Computed values

clean Si(001)-2×1 with its top two layers of Ge, neutral S atom on Si's site, 2.36 nm² supercell
functional: r2SCAN+rVV10
remark: this method missed its lab check; includes a rearrangement of the surface; may include the trapping of the dopant's carrier
segregation energy to the 4th atomic layer from the 9th, under a dimer row (negative = energetically favored): -1.44 eV